Calculated properties

Crystal & Space group & Case & Functional & Result \\
\hline
AuCaSi$_{3}$ & I4mm & - & rev-vdW-DF2 & formation enthalpy -0.3 eV/atom \\
CsPSSe$_{2}$ & Immm & -0.8% uniaxial strain along [100] & HSE06 & calculated minimum direct band gap 2.385 eV; strain energy E$_{s}$ 0.133 meV atom⁻¹; σ (uniaxial, tension positive) -0.152 GPa \\
HfSnO$_{3}$ & R3m & started as R3m & MACE-MPA-0 (machine-learned potential) & V/N 15 Å^3/atom \\
Pt$_{3}$TeS$_{5}$ & Cm & +1.5% uniaxial strain along [010] & r2SCAN+D3(BJ) & density of states N(E) averaged over approximately E$_{F}$ ± 0.2 eV 0.099 states/eV per atom; strain energy E$_{s}$ 2.054 meV atom⁻¹; σ (uniaxial, tension positive) 2.198 GPa \\